Calculated properties

| Compound | Space group | System | Functional | Remark | Result |
|---|---|---|---|---|---|
| orthorhombic O₃PbZr | - | Er on the Pb site, at the 4h position with 8 O nearest neighbours, average bond length 2.73 Å | DD-RSH-CAM | this charge state isn't settled | nearest-neighbour distance d_NN of Er (neighbour: O), charge +1 2.29 Å; magnitude of the Er displacement from its lattice site for defect charge +1 0.11 Å; nearest-neighbour distance d_NN of Er (neighbour: O), charge -1 2.26 Å; magnitude of the Er displacement from its lattice site for defect charge -1 0.23 Å |
| ferroelectric LiNbO3 | R3c | Er on Nb's site | DFT-HSE06 | this charge state isn't settled | nearest-neighbour distance d_NN of Er (neighbour: O), charge 0 2.14 Å; magnitude of the Er displacement from its lattice site for defect charge 0 0.11 Å; nearest-neighbour distance d_NN of Er (neighbour: O), charge -2 2.14 Å; magnitude of the Er displacement from its lattice site for defect charge -2 0.04 Å |